## polar orthorhombic HfO₂ (space group Pca2₁), Ti_Hf–Va_O center, charge -2, spin 1, on the O site with 4 Hf at a mean 2.18 Å, about C1 symmetry, nucleus: Hf with 6 O at 2.03 to 2.23 Å, 3.72 Å from the atom with the most spin
PBEsol on HSE06 geometries results
remark: hardly checked against measurements for such a metal; the electron may be partly the host's own; the isotropic part lacks core polarization
isotropic hyperfine coupling constant of ¹⁷⁷Hf: 7.20 MHz
¹⁷⁷Hf dipolar HFC A_dip (A∥ = A_iso + 2A_dip): 0.90 MHz

## ordered Hf₀.₅Zr₀.₅O₂ (space group Pc), point defect Fe_Hf, polar orthorhombic phase, Hf and Zr in alternate (001) planes, charge +1, spin 5/2, about C1 symmetry, nucleus: Hf with 7 O at 2.02 to 2.29 Å, 4.07 Å from the atom with the most spin
r2SCAN on HSE06 geometries results
remark: hardly checked against measurements for such a metal; a lower, rearranged state exists; the isotropic part lacks core polarization
isotropic hyperfine coupling constant of ¹⁷⁷Hf: -2.75 MHz
¹⁷⁷Hf dipolar HFC A_dip (A∥ = A_iso + 2A_dip): 0.05 MHz